Calculated properties

formula  case  theory  remark  result
reaction Ru(acac)2(CO)2* → Ru(CH3C(O)CC(CH3)O)(acac)(CO)2* + H* on Al-terminated RuAl(100) precovered with 22.3 Ru per nm²  1.61 nm² cell, acac: acetylacetonate  optB88-vdW//rev-vdW-DF2  the same calculation in rev-vdW-DF2 missed its lab check on clean surfaces' barriers; the program warned about an electronic state; the search may have missed a lower arrangement of the layer  activation barrier from the adsorbed reactant 0.88 eV; energy of the transition state relative to the gas-phase reactant -4.29 eV
α-cristobalite SiO2(101) surface with 4.9 single silanol groups/nm²  reaction O-Si(SiCl3)Cl(OH)* + H2O → O-Si(SiCl3)(OH)2* + HCl (co-reactant's ligand exchange; following O-H* + Si2Cl6 → O-Si(SiCl3)Cl2* + HCl and then O-Si(SiCl3)Cl2* + H2O → O-Si(SiCl3)Cl(OH)* + HCl; the grafted Si is bonded to one O of the surface; SiCl3 = trichlorosilyl), 1.63 nm² supercell  transition-state theory on HSE06-D3(BJ)//r2SCAN+rVV10 with a CCSD(T) cluster correction  r2SCAN+rVV10 missed its lab check on barriers; a higher saddle may lie on the way; a lower path may exist  log10 of the rate of crossing the barrier in s⁻¹ (from the gas at 1 Torr, per free site, 100 °C) -8.0; log10 of the rate of crossing the barrier in s⁻¹ (from the gas at 1 Torr, per free site, 200 °C) -6.1; log10 of the rate of crossing the barrier in s⁻¹ (from the gas at 1 Torr, per free site, 300 °C) -4.9; log10 of the rate of crossing the barrier in s⁻¹ (from the gas at 1 Torr, per free site, 400 °C) -4.1; log10 of the rate constant of crossing the barrier in s⁻¹ (from the adsorbed state, 100 °C) -6.4; log10 of the rate constant of crossing the barrier in s⁻¹ (from the adsorbed state, 200 °C) -2.6